Simulation summary

Compound, System, Theory, Remark, Result
a-TiO₂ (4.1 OH/nm²), "reaction O-[C3H9Si]* + Ti(NMe2)4 → O-Ti(NMe2)3* + [C3H9Si]NMe2 (Ti(NMe2)4 = tetrakis(dimethylamido)titanium) at a full inhibitor layer of (dimethylamino)trimethylsilane (bound by SiMe3(NMe2) + H* → SiC3H9* + C2H7N; 3.4 per nm²), less one molecule per cell,, supercell area of 1.46 nm²", optB88-vdW//r2SCAN+rVV10, not checked against measurements; one patch of a glass that a learned potential made, transition-state energy (relative to the separated reactants) 1.13 eV; activation barrier (from the adsorbed state) 2.21 eV; reaction energy (from the separated reactants to the adsorbed products) -0.82 eV; reaction energy (from the separated reactants to the separated products) -0.41 eV
a-Al₂O₃ (7.2 OH/nm²), "reaction [C6H6N]* + MoOCl4 → Cl* + [C6H6N]MoOCl3 at a full inhibitor layer of aniline (bound by aniline + OH* → C6H6N* + H2O; 4.5 per nm²), less one molecule per cell,, supercell area of 1.11 nm²", rev-vdW-DF2//r2SCAN+rVV10, "not checked against measurements; from a constrained structure, not a true saddle; one patch of a glass that a learned potential made; the slab has a lower form", transition-state energy (relative to the separated reactants) -0.06 eV; activation barrier (from the adsorbed state) 0.86 eV
a-SiO₂ (4.1 OH/nm²), "reaction [C11H19O2]* + HfCl4 → Cl* + [C11H19O2]HfCl3 at a full inhibitor layer of 2,2,6,6-tetramethyl-3,5-heptanedione (enol) (bound by Hthd + OH* → C11H19O2* + H2O; 1.4 per nm²), supercell area of 1.45 nm²", optB88-vdW//r2SCAN+rVV10, not checked against measurements; an unconfirmed saddle; one patch of a glass that a learned potential made; the reference layer relaxed to a lower form; the slab has a lower form, transition-state energy (relative to the separated reactants) 1.20 eV; activation barrier (from the adsorbed state) 2.29 eV
hydroxylated m-ZrO₂(-111) with 4.5 × 10¹⁴ bridging OH/cm², "reaction O-[C3H9Si]* + Zr(NMe2)4 → O-Zr(NMe2)3* + [C3H9Si]NMe2 (Zr(NMe2)4 = tetrakis(dimethylamido)zirconium) at a full inhibitor layer of (dimethylamino)trimethylsilane (bound by SiMe3(NMe2) + H* → SiC3H9* + C2H7N; 3.0 per nm²), supercell area of 1.33 nm²", optB88-vdW//r2SCAN+rVV10, "not checked against measurements; a higher saddle may lie on the way; from a constrained structure, not a true saddle", transition-state energy (relative to the separated reactants) 2.75 eV; activation barrier (from the adsorbed state) 3.68 eV
bare TiN(100) surface, "reaction Ru(dmbd)(CO)3 → Ru(CO)3* + dmbd* (Ru(dmbd)(CO)3 = tricarbonyl(2,3-dimethylbutadiene)ruthenium) at a full inhibitor layer of aniline (bound by aniline → C6H6N* + ½ H2; 4.5 per nm²), supercell area of 1.78 nm²", optB88-vdW//r2SCAN+rVV10, "not checked against measurements; from a constrained structure, not a true saddle; the inhibitors move aside, over an unknown barrier", "transition-state energy (relative to the separated reactants) 5.44 eV; shift of the transition-state energy by the inhibitor (inhibited less uninhibited surface, each at its best site) 6.36 eV"
amorphous Si3N4 with 4.3 NH2 and 4.3 NH per nm², "reaction N-H* + HfCp(NMe2)3 → N-Hf(C5H5)(NMe2)2* + HNMe2 (HfCp(NMe2)3 = (cyclopentadienyl)tris(dimethylamido)hafnium) at a full inhibitor layer of 2,2,6,6-tetramethyl-3,5-heptanedione (enol) (bound by Hthd + NH2* → C11H19O2* + NH3; 1.7 per nm²), 1.16 nm² cell", optB88-vdW//r2SCAN+rVV10, "not checked against measurements; from a constrained structure, not a true saddle; its edge-sharing tetrahedra may be unusually reactive; one patch of a glass that a learned potential made; the slab has a lower form", "transition-state energy (relative to the separated reactants) 6.51 eV; activation barrier (from the adsorbed state) 7.53 eV; shift of the transition-state energy by the inhibitor (inhibited less uninhibited surface, each at its best site) 7.13 eV"
hydrogenated amorphous silicon nitride (SiN:H) with 20% H (modelled as Si44N62H26), "reaction Si-H + CH3OH → Si-OCH3 + H2 of one molecule with one Si-H bond, at one 1.47 Å bond picked for a low transition state, with the attacked Si bonded to 1 H and 3 N, and the leaving H to 1 Si", r2SCAN+rVV10, "barely checked against measurements; the glass is a bond-switching model; probably about 0.2 eV too low, to judge by coupled cluster on molecules", transition-state energy (relative to the free gas and the empty glass) 0.98 eV; activation barrier (from the molecule's lowest state beside the bond) 1.91 eV
a-HfO₂ (6.7 OH/nm²), "reaction O-H* + HfI4 → O-HfI3* + HI at a full inhibitor layer of bis(dimethylamino)dimethylsilane (bound by SiMe2(NMe2)2 + H* → SiC4H12N* + C2H7N; 1.7 per nm²), less one molecule per cell,, supercell area of 1.19 nm²", optB88-vdW//r2SCAN+rVV10, "not checked against measurements; from a constrained structure, not a true saddle; one patch of a glass that a learned potential made; the top may be a constrained point on the way into the layer", "transition-state energy (relative to the separated reactants) -1.08 eV; shift of the transition-state energy by the inhibitor (inhibited less uninhibited surface, each at its best site) 0.89 eV"